{"formula": "CuNb2Te4", "sg": "Pm", "xc": "r2SCAN", "electrons per atom (filled shells, Te 5p)": 4.3, "band centre from the Fermi level (filled shells, Te 5p) [eV]": -3.12}
{"formula": "Fr2MgFe(CN)6", "sg": "Fm-3m", "xc": "r2SCAN", "mean Bader charge (Fr) [e]": 0.92, "mean Bader charge (Mg) [e]": 1.78, "mean Bader charge (Fe) [e]": 1.04, "mean Bader charge (C) [e]": 0.82, "mean Bader charge (N) [e]": -1.59}